Simulation summary

At the RPA@PBEsol//r2SCAN+rVV10 level, HfCl<sub>4</sub> on clean monoclinic HfO<sub>2</sub>(-111) (not dissociated, surface concentration 0.76E14 cm-2) (remark: not checked against measurements; partly dissociated, with a bond stretched by over 18%) shows an adsorption energy E<sub>ads</sub> (negative = exothermic) of -3.26 eV. At the rev-vdW-DF2 level, NH<sub>3</sub> on Al-terminated RuAl(100) (remark: this method missed its lab check) shows an E<sub>ads</sub> (negative if bound) of -0.91 eV. At the HSE06-D3//r2SCAN+rVV10 level, GaEt3 adsorbed on Si(111), with one CH3 on each top Si atom (not dissociated, surface concentration 0.87E14 cm-2) (remark: not checked against measurements) shows an adsorption energy E<sub>ads</sub> (negative = exothermic) of -0.61 eV. According to r2SCAN+rVV10, SiH(NMe2)3 adsorbed on bare NiAl(110) (not dissociated, surface concentration 1.08E14 cm-2) (remark: this method missed its lab check; at best metastable, as a reacted form is lower in r2SCAN+rVV10) has an adsorption energy E<sub>ads</sub> (negative = exothermic) of -1.08 eV.